pseudowollastonite (CaSiO3) [C2/c], Ca vacancy, site 4a at 0 0 0 by r2SCAN with HSE06 band edges (remark: further charges may be stable) => luminescence band width at 300 K for capture of an electron by the defect with charge -1 0.88 eV
YScO2Se [P21/m], Zr_Sc by r2SCAN with HSE06 band edges (remark: further charges may be stable) => PL band width W(300 K) for hole capture by the 0 state 0.43 eV